compound; space group; case; method; surface energy [J/m2]
lanthanum bismuth oxide La4Bi2O3; P42/nnm, No. 134; (100) face; r2SCAN+rVV10; 0.88